ordered Ca2NCl0.5I0.5 (space group P-6m2), -2% uniaxial strain along [11-20] by evGW@r²SCAN => calculated direct band gap 4.183 eV
Ge2N2O (space group Cmc2_1), +3% uniaxial strain along [010] by HSE06 => calculated direct band gap 4.436 eV
In3Ga5Se5S3 (space group P3m1), at 3 GPa by HISS => calculated direct band gap 2.055 eV
RbPtO6I (space group P312), +0.8% biaxial strain in the (11-20) plane by HSE06 => calculated direct band gap 3.821 eV